formula	symmetry	case	method	remark	result
polar orthorhombic (Pca21) Hf0.75Zr0.25O2 with Ga on 12.5% of the cation sites and compensating vacancies on 3.12% of the O sites	-	stress-free, one quasi-random Hf21Zr7Ga4O62 cell, uniform polarization reversal through the tetragonal structure	r²SCAN+rVV10	not checked against measurements; the tetragonal structure is distorted; the reversed state isn't stable	barrier to reach the tetragonal phase 21.0 meV per formula unit
excess bromine atom in a-Ta2N	-	in one cell, at the highest saddle of the easiest endless path, with nearby atoms Ta 2.53, Ta 2.59, Ta 2.61, Ta 2.64, Ta 2.72, Ta 2.78, Ta 2.84 Å away, without zero-point energy	RPBE on rescaled r²SCAN geometries	not checked against measurements; a cell of the glass isn't fully settled; the settled glass's own saddles weren't calculated, which makes the barrier unsure; a most stable site has a host atom moved to another place, and a lower one may have been missed; for H in metallic glasses such barriers are mostly above the measured ones; a learned potential made the glass	activation energy of diffusion 3.39 eV
cubic diamond (carbon)	-	Be_C-V_C pair, M_tot = 1 μ_B at q = +1, M_tot = 0 μ_B at q = 0	HISS	such values missed their lab check	vertical emission energy if radiative (electron capture at charge +1) 5.58 eV; vertical photoionization energy (hole release from charge +1) 0.44 eV
5-atom Mn nanocluster on the CH3-capped Si(111) surface, one CH3 per top Si atom	-	energetically preferred flat adsorption geometry	r²SCAN+rVV10	the flat form may be barely stable, or a saddle; its magnetic state differs between methods	shortest Mn-Mn distance within the cluster 2.63 Å; shortest distance to a surface H atom 2.84 Å; net Bader charge on the cluster 0.16 e; net Hirshfeld spin moment on the cluster 24.7 μB; adhesion energy against the free cluster frozen in this shape (positive if bound) 0.68 eV
ScAl7N8	Cm	Ce on Sc's site, an ordered alloy	HSE06	less sure for a partly filled d or f shell; the host's gap may be too narrow; not checked against measurements	transition level above valence band (+1/0) 2.90 eV; transition level below conduction band (+1/0) 2.45 eV
reaction Al(C2H5)2(hfac)* → Al(C2H5)2* + hfac* on Al/Cu-terminated θ-CuAl2(101)	-	hfac: hexafluoroacetylacetonate	optB88-vdW//rev-vdW-DF2	this method puts whole depositions too far uphill; the surface itself rearranges	reaction energy (each species adsorbed separately) 0.68 eV
an extra B atom in amorphous TaN	-	in one cell, at the highest saddle of the easiest endless path, with nearby atoms N 2.02, N 2.09, Ta 2.14, Ta 2.20, Ta 2.21, Ta 2.36, Ta 2.43 Å away	r2SCAN	a learned potential made the glass	Bader charge of B -0.75 e; rough partial volume of B 6.8 Å³; largest displacement of a host atom (one of Ta) 0.89 Å
rocksalt Al0.67Sc0.33N co-doped with 2.08% Hf on the cation sublattice and 2.08% C on the anion sublattice	-	zero external stress, random alloy modelled by one Al31Sc16HfCN47 SQS	HSE06 on r²SCAN+rVV10 geometries	the same calculation in r2SCAN+rVV10 missed its lab check	energy relative to the wurtzite phase 105.0 meV per formula unit
WC (tungsten monocarbide)	P-6m2, No. 187	Zr_W, chemical potentials bounded by the elemental phases or spontaneous vacancy formation, competing compounds not considered	RPBE on r²SCAN geometries	not checked against measurements; may not be converged with the cell's size	solution energy (W-rich, Zr from bulk Zr) 1.03 eV; solution energy (C-rich, Zr from bulk Zr) 0.62 eV
indium zinc oxide (amorphous, 1 In per 2 Zn)	-	O atom (bonded to 2 In and 2 Zn; 3.55 Å from the defect) at an O vacancy holding two H (charge +2; as one H on metal and a hydroxyl; the missing O was bonded to 1 In and 3 Zn; nearest metals Zn at 1.7 Å, In at 1.9 Å, Zn at 2.2 Å, Zn at 2.7 Å and In at 3.3 Å)	r2SCAN	not checked against measurements; a learned potential made the glass; without the cell's charged background, about 0.2 eV higher per unit of positive charge; with the core hole its sign may differ	initial-state O 1s binding-energy shift (relative to its element's mean in the defect-free film) 0.01 eV; initial-state O 1s binding-energy shift (relative to the same atom without the defect) 0.10 eV
W adatom on single-layer 1T-PtS2	-	-	PBEsol	the same calculation in r2SCAN+rVV10 missed its lab check on barriers; the adatom is metastable, as it's lower once it enters or rearranges the surface; it may sink or react before it hops; assumes that the spin changes freely along the path	hopping diffusion barrier in the easiest direction 1.276 eV
monoclinic ZrO2(-111) hydroxylated to 4.5 bridging OH/nm²	-	reaction O-H* + Zr(OMe)4 → O-Zr(OMe)3* + MeOH (first ligand exchange), cell area 1.33 nm²	r²SCAN+rVV10	charges from the smooth valence density	Bader charge of the reacting H atom at the transition state 0.63 e; Bader charge of the reacting Zr atom at the transition state 2.63 e
clean β-Ga2O3(010) slab	-	Si atom (in H8NSi3; bonded to 3 H and N; Si-N 1.84 Å) of reacted trisilylamine (split into H8NSi3 (on Ga and O) and H (on Ga)), adsorption density 0.73 nm⁻²	r²SCAN+rVV10	the surface is metastable, as it has a lower form; other products may be lower	shortest bond length Si-H 1.47 Å; longest bond length Si-H 1.49 Å; height above the adsorbate-free surface's top heavy atom 2.7 Å
α-AlF3(01-12), five-coordinated site	-	ligand transfer F* + CCl4 → Cl* + CFCl3, which hands Cl to a top Al atom (originally bonded to 5 F), 1.92 nm² supercell	r²SCAN+rVV10	the saddle may be that of another motion	zero-point correction to the activation barrier (from the adsorbed state) 0.00 eV; zero-point correction to the transition-state energy (relative to the separated reactants) 0.02 eV
hydroxylated bixbyite Y2O3(111), with 3.1 bridging OH per nm²	-	C atom (in C2F3O2; bonded to 3 F and C) of the adsorbed product of the step OH* + CF3COOH → O2CCF3* + H2O, coverage 0.52 per nm²	r²SCAN on r²SCAN+rVV10 geometries	the product may have lower forms; less sure, as electrons probably drifted into a level that the hole pulls down	Bader charge of C (with the core hole, counting its charge) 0.90 e; adsorbate's gain of Bader electrons with the core hole (which overstates the charge transfer) 0.20
reaction Si2Cl6* → SiCl2SiCl3* + Cl* on Si-terminated NbSi2(10-12) precovered with 3.9 CH3O per nm²	-	supercell area of 1.53 nm²	optB88-vdW//rev-vdW-DF2	the same calculation in rev-vdW-DF2 missed its lab check on clean surfaces' barriers; the layer rearranges into a higher form than its reference, and a lower one may exist; it binds differently on the clean surface	energy of the transition state less that on the clean surface, both relative to the gas -0.08 eV
N diffusion toward the bulk at the (111) face of Ni in its ferromagnetic state	-	nitrogen at 2.1 atoms per nm², moving from its lowest energy minimum at depths up to 2.15 Å to its lowest at depths of 2.15 to 4.3 Å	r²SCAN+rVV10 on rescaled rev-vdW-DF2 geometries	the same calculation in rev-vdW-DF2 missed its lab check	overall barrier (without zero-point energy) 2.06 eV
an As dangling bond (backed by two Ga and one As) near the interface of Al2O3 on As-terminated GaAs(001)	-	1.6 Å into the GaAs from interface 2, the lower As-terminated (001) face of GaAs against Al2O3, total charge 0, reaction: As-H + H2O → As-OH + H2	HISS + transition-state theory with a kT/h prefactor	one path at one site in one model; a route with other bond changes is lower; an end point may not be fully relaxed; more than one step, with one saddle converged; a lower spin state wasn't relaxed; not checked against measurements	log10 of the zero-point-corrected reverse rate per second (at 125 °C) -14.7; log10 of the zero-point-corrected reverse rate per second (at 400 °C) -3.2
GaN(10-10) with 1.0 × 10¹⁴ NH2 cm⁻² replaced by Br, starting from one NH2 per top Ga and one H per top N	-	0.99 nm² supercell	r²SCAN+rVV10	-	highest occupied level of the slab's upper half (relative to vacuum) -5.70 eV; lowest unoccupied level of the slab's upper half (relative to vacuum) -2.92 eV
first transition state in the aqueous cleavage of the Ge-Ge bond of Ge(OGeH3)2(GeH3)-GeH3 (a cluster model of germanium under its native oxide) by water	-	3 further explicit waters, in pure water, associative path; at this point: Ge-O forms and 2 H transfers	ωB97M-V/SMD//B3LYP-D4	-	Ge-Ge Wiberg bond order (bond to the leaving group) 0.91; intrinsic atomic orbital charge on the central Ge 0.90 e; intrinsic atomic orbital charge on the leaving Ge 0.23 e; Ge-O Wiberg bond order (forming bond) 0.44
gallium zinc oxide (amorphous, 2 Ga per 1 Zn)	-	Ga atom (bonded to 4 O; 3.46 Å from the defect) at interstitial H (charge +1; as a hydroxyl; nearest metals Ga at 2.4 Å, Ga at 2.5 Å, Zn at 2.5 Å, Ga at 2.6 Å and Ga at 3.4 Å)	r2SCAN	such values missed their lab check; a learned potential made the glass; includes a lasting rearrangement of the glass	quadrupole coupling C_Q of ⁷¹Ga 19.7 MHz; field-gradient asymmetry η 0.67
beta-trisilicon tetranitride	-	B_Si-Si_N pair, N site in a shell of 3 Si, mean radius 1.73 Å, charge states -1 and -2 with net moments of 1 μB and 0 μB respectively, the -2 state being metastable	HISS	one charge is never the lowest (negative U); the same atoms are lower as another defect; this method missed its lab check	transition level above valence band (-1/-2) 5.67 eV; transition level below conduction band (-1/-2) 0.96 eV
a-Al2O3 (7.2 OH/nm²)	-	N atom (in a molecule with no bond to the surface; bonded to 3 Si) of intact adsorbed trisilylamine, adsorption density 0.90 nm⁻²	PBEsol ΔSCF on r²SCAN+rVV10 geometries	not checked against measurements; one small patch, and a learned potential made the glass; the surface is metastable, as it has a lower form	core-level N 1s binding-energy shift (relative to N bonded to 3 Si in gaseous SiH3(NSi2H6)) -1.33 eV
wurtzite-type ZnO with lithium substituted on 4.17% and aluminum on 4.17% of the cation sites	-	cell relaxed to zero stress, single Zn44Li2Al2O48 SQS, all units switched together via the layered hexagonal phase	HSE06 on r²SCAN+rVV10 geometries	-	calculated band gap (at the transition state) 2.7 eV
baddeleyite-type hafnium(IV) oxide	-	Ti_Hf-Y_Hf pair, charge 0, spin 1/2, about C1 symmetry, nucleus: O with 3 Hf at 2.16 to 2.19 Å and 1 O at 2.26 Å, with the most spin	HSE06	a lower, rearranged state exists	isotropic ¹⁷O hyperfine coupling a -57.2 MHz; axial ¹⁷O hyperfine coupling b (A∥ = a + 2b) -105 MHz; quadrupole coupling eQVzz/h of ¹⁷O -10.7 MHz; field-gradient asymmetry η 0.11; net spin on the atom (in its Voronoi cell) 0.659 electrons; net s spin on the atom (in its PAW sphere) 0.012 electrons
non-crystalline In–Ga–Zn oxide with [In]:[Ga]:[Zn] = 3:2:1	-	In atom (with a share of the trapped electrons; neighbours O at 2.16, 2.17, 2.21, 2.22 and 2.28 Å; nearest metal In at 2.92 Å; 4.47 Å from the defect) at interstitial H (charge -1; as a hydroxyl; nearest metals Ga at 2.3 Å, Ga at 2.5 Å, In at 2.6 Å, In at 3.1 Å and In at 3.2 Å)	HSE06 ΔSCF on r²SCAN geometries	not checked against measurements; a learned potential made the glass; metals trap two of the electrons, and in HSE06 such forms are almost never as stable as charge +1; includes a lasting rearrangement of the glass; without the cell's charged background, about 0.2 eV higher per unit of positive charge	core-level In 3d binding-energy shift (relative to its element's mean in the defect-free film) -0.40 eV
Mo(N(CH3)2) adsorbed on Si-terminated Mo3Si(110) precovered with 14.8 Si per nm²	-	1.35 nm² cell	r²SCAN+rVV10//rev-vdW-DF2	the same calculation in rev-vdW-DF2 missed its lab check on clean surfaces; the layer has a lower arrangement that the search missed	formation energy (against Mo(s), CH4(g), NH3(g) and H2(g)) 1.10 eV; change in adsorption energy from the clean surface (positive if weaker) -0.86 eV
a bilayer of ZrSSe (Se-Zr-S from the bottom) on GaSe in AbbA CbA stacking	-	sites lettered from the bottom, anions in capitals, strained to a common lattice	optB86b-vdW	not checked against measurements	electrostatic potential step (vacuum above minus below) -65.3 mV; interlayer shear mode of rigid layers 17.4 cm-1; interlayer breathing mode of rigid layers 30.1 cm-1
W (wolfram)	Im-3m, No. 229	ordered alloy with tantalum at a site fraction x = 1/16 on the tungsten sublattice, W15Ta (Pm-3m), neutral cell, [100] uniaxial tension with lateral and shear stresses relaxed	r2SCAN	-	transverse strain (along [010], at 15% tensile strain) -4.3 %; transverse strain (along [010], at 17.5% tensile strain) -5.2 %; transverse strain (along [010], at 18.8% tensile strain) -5.6 %; transverse strain (along [010], at 20% tensile strain) -6.1 %
CH3CH2OH(ad) → CH3CHOH(ad) + H(ad) on Mo(110) with toluene precoverage 1.1 nm⁻²	-	supercell area of 1.75 nm²	optB88-vdW//rev-vdW-DF2	the same calculation in rev-vdW-DF2 missed its lab check on clean surfaces' barriers; any barrier to entering the layer is left out	energy of the transition state relative to the gas-phase reactant -0.14 eV
YAG (Y3Al5O12)	Ia-3d	Cu on Al's site, on the 16a site with 6 O neighbours at a mean 1.92 Å	G0W0@r²SCAN + r²SCAN relaxation energies	less sure for a partly filled d or f shell; the host's gap may be too narrow; a doubtful quasiparticle; not converged with the cell's size; not checked against measurements	transition level above valence band (-1/-2) 6.57 eV
magnesium segregated at the Ru(0001)∥Si-terminated 3C-SiC(111) coincidence interface	-	solute coverage 1 atom per 0.76 nm², 4:3 coincidence cell, 30° rotation, SiC strained 1.4% and 1.4%	r2SCAN	not checked against measurements; an idealized interface, with no sites tried inside the SiC; includes a transfer of charge that parted faces wouldn't have	free-surface segregation energy from a substitutional site in bulk Ru (negative if bound) (solute on the SiC fracture surface) -1.68 eV